Calculated properties

formula & symmetry & system & functional & result \\
\hline
WMo & Cmmm & +0.8% uniaxial strain along [001] & PET-OMat-S (machine-learned potential) & strain energy per atom 0.980 meV per atom; σ (uniaxial, tension positive) 2.501 GPa \\
ScAlGa2N4 & R3m & +1.6% (0001) biaxial strain & PET-MAD-S 1.6 (machine-learned potential) & strain energy per atom 8.754 meV per atom; mean in-plane stress σ_∥ (positive = tensile) 8.957 GPa \\
Pd2SiGe & P21 & uniaxially strained by -3% along [010], zero transverse strain & PET-MAD-S 1.6 (machine-learned potential) & strain energy per atom 10.89 meV per atom; σ (uniaxial, tension positive) -7.926 GPa \\
WMoO6 & Imma & uniaxially strained by +1.5% along [010], zero transverse strain & MACE-MPA-0 (machine-learned potential) & strain energy per atom 4.513 meV per atom; σ (uniaxial, tension positive) 6.514 GPa \\
AlVRe2 & F-43m & -1.5% uniaxial strain along [001] & CHGNet 0.3.0 (machine-learned potential) & strain energy per atom 0.014 meV per atom; σ (uniaxial, tension positive) -0.113 GPa \\
zinc-blende ZnS & - & +1.5% biaxial strain in (110), no Poisson relaxation & DFT (PBEsol) & strain energy per atom 4.414 meV per atom; mean in-plane stress σ_∥ (positive = tensile) 2.624 GPa \\
Sr2HfZrO6 & P4/mbm & +1.2% biaxial strain in the (001) plane & PET-OMAD-S (machine-learned potential) & strain energy per atom 3.458 meV per atom; mean in-plane stress σ_∥ (positive = tensile) 3.345 GPa \\
Bi2Sb4Se3Te6 & - & sheet, +1% biaxial strain in its plane & PET-OMat-S+D3(BJ) (machine-learned potential) & strain energy per atom 1.381 meV per atom; avg. in-plane σ_2D (tension > 0) 0.706 N/m \\